With r²SCAN+U, we obtain for Ba₂CaFeV₂F₁₄ (C2/c) a site moments (Fe) of 3.42 μB and a site moments (V) of -1.51 μB.

With r²SCAN+U, we obtain for Ag₂NiO₃ (P3̄m1) a site moments (Ag) of -0.31 μB and a site moments (Ni) of 1.47 μB.

Calculations on BaBiCr₂O₈ (C2/m) with r²SCAN+U yield a site moments (Cr) of 0.42 μB.

With r²SCAN+rVV10, we obtain for RbFePuS₃ (P2₁/m) a site moments (Fe) of -3.23 μB and a site moments (Pu) of 4.59 μB.

With r²SCAN+rVV10, we obtain for Cs₄CuP₂ (R3̄m) a site moments (Cu) of 0.19 μB and a site moments (P) of 0.13 μB.

Calculations on Fr₂CoCrS₄ (Fddd) with r²SCAN+rVV10 yield a site moments (Co) of 2.16 μB, a site moments (Cr) of -1.69 μB and a site moments (S) of 0.11 μB.

With r2SCAN, we obtain for BaSr₃Mg (C2/m) a site moments (Ba) of -0.07 μB.

With r²SCAN+rVV10, we obtain for EuHgBr₂ (R3̄m) a site moments (Eu) of 6.89 μB.

With r²SCAN+U, we obtain for Ca₂MgNpO₆ (P2₁/c) a site moments (Np) of 1.04 μB.

Calculations on LaAl₁₂O₁₉ (P6₃mc) with r2SCAN yield a site moments (La) of 0.33 μB.

Calculations on Cu₃CoO₆ (Cmmm) with r²SCAN+U yield a site moments (Co) of -2.12 μB.

Calculations on HfCoNiIn (F4̄3m) with r2SCAN yield a site moments (Hf) of -0.04 μB, a site moments (Co) of 1.55 μB and a site moments (Ni) of 0.54 μB.